Calculated properties

Q: What does r2SCAN+rVV10//rev-vdW-DF2 give for H2_ads → 2 H_ads on Mo(110) (preadsorbed acac, 2.3 nm⁻²) (1.75 nm² cell, acac: acetylacetonate) (remark: the same calculation in rev-vdW-DF2 missed its lab check on clean surfaces' barriers; the layer has a lower arrangement that the search missed)?
A: The ETS − EIS, with the adsorbed reactant as initial state is 0.12 eV, the reverse barrier height, Eb,rev, from products at infinite separation on the surface is 1.28 eV and the apparent activation energy relative to the gas-phase reactant is -0.49 eV.